Mg4ZrAg5 (P4/mmm); DFT-r2SCAN; log moment slope with log volume: 0.45; hydrostatic bulk modulus: 76.6 GPa
LaNi4Pd (Cmmm); DFT-r2SCAN; log moment slope with log volume: 1.84; hydrostatic bulk modulus: 142 GPa
AgMn2S4 (Fd-3m); DFT-r2SCAN; log moment slope with log volume: 0.75; hydrostatic bulk modulus: 79.1 GPa
La2CoGeN (P21/m); DFT-r2SCAN; log moment slope with log volume: 2.25; hydrostatic bulk modulus: 79.7 GPa
Y6C2N (C2/m); r²SCAN+rVV10; log moment slope with log volume: 1.74; hydrostatic bulk modulus: 70.0 GPa
Cu2P3O9 (Cmcm); DFT-r2SCAN; log moment slope with log volume: 0.11; hydrostatic bulk modulus: 38.7 GPa
PrCr2Si2C (P4/mmm); DFT-r2SCAN (remark: 4f moments left out); log moment slope with log volume: 1.79; hydrostatic bulk modulus: 143 GPa
AuCu3-type GdSn3; DFT-r2SCAN; log moment slope with log volume: 0.04; hydrostatic bulk modulus: 62.7 GPa
La5Sn3S (P63/mcm); DFT-r2SCAN; log moment slope with log volume: 0.38; hydrostatic bulk modulus: 56.2 GPa
Co3MnN4 (I-42m); DFT-r2SCAN; log moment slope with log volume: 2.99; hydrostatic bulk modulus: 159 GPa
V7Se12 (C2/m); r²SCAN+rVV10; log moment slope with log volume: 1.39; hydrostatic bulk modulus: 45.5 GPa
Ca2PtRuO6 (C2/m); DFT-r2SCAN; log moment slope with log volume: 0.60; hydrostatic bulk modulus: 184 GPa
V3Se2S4 (P3m1); r²SCAN+rVV10; log moment slope with log volume: 0.45; hydrostatic bulk modulus: 31.6 GPa
GdNi4Si (Cmmm); DFT-r2SCAN; log moment slope with log volume: 0.13; hydrostatic bulk modulus: 164 GPa
Fe3Pt4Ga (Pmmm); DFT-r2SCAN; log moment slope with log volume: 0.38; hydrostatic bulk modulus: 209 GPa
TbMnSi (Pnma); DFT-r2SCAN (remark: 4f moments left out); log moment slope with log volume: 0.67; hydrostatic bulk modulus: 82.9 GPa